Computed values

MS-PBEl predicts that the (1 1 0) surface plane of Mn2Au3Al intermetallic (#99) (t_film = 9.5 Å) (remark: doubtful: it includes the strain energy of another functional's geometry) has a surface formation energy of 0.89 J/m².

hybrid DFT (HSE06) predicts that the (11-20) surface of MgLa2MnO6 (R-3) (11.0 Å film) has an average nearest-neighbor distance ⟨dNN⟩ of 1.978 Å, a film thickness t from the outermost nuclear positions of 10.17 Å and a minimum nearest-neighbour distance of 1.770 Å.